First-principles data

We ran r²SCAN on hexagonal RbY2TlS4 in P-6m2 (lattice fixed to that of RbY2TlSe4) and found that its average nearest-neighbor distance ⟨dNN⟩ is 2.984 Å and its mean bond length between the S site and its 3 nearest neighbours is 2.828 Å.